Within r²SCAN, K2Fe3S4 in Ibam is found to have a mass density of 3.23 g/cm3, a decomposition energy (negative if stable) of -7 meV/atom and a cohesive energy of 4.00 eV per atom. MnRuBr5 in C2 was studied in r²SCAN+U+rVV10, where its mass density equals 4.70 g/cm3 and its decomposition energy (negative if stable) equals 59 meV/atom.